Computed values

[HSEsol] hexagonal As3Cd3CsK2 [P-62m]: formation energy = -0.44 eV/atom
[r²SCAN] orthorhombic GeLi4Se4 [Fmm2]: formation energy = -1.03 eV/atom
[PBE] trigonal Ga2Rh3V [P-3m1]: formation energy = -0.53 eV/atom
[r²SCAN] tetragonal yttrium fluoroselenide [I4/m]: formation energy = -3.12 eV/atom
[r²SCAN] hexagonal beryllium diboride [P6/mmm]: formation energy = 0.15 eV/atom; vs measured: BeB2 (phase not stated): formation enthalpy -15.5 kcal/mol (298 K)
[r²SCAN] trigonal MgN2Zr [P3m1]: formation energy = -1.51 eV/atom
[PBE] tetragonal B4CaOs4 [P42/n], spin-unpolarized: formation energy = -0.26 eV/atom
[r²SCAN] hexagonal Hf2Zr [P-62m]: formation energy = 0.01 eV/atom